Crystal, Space group, Functional, Calculated VBM–CBM gap [eV]
O3 Si1 Zn1, "Amm2, No. 38", GW (G0W0 from HSE06), 6.21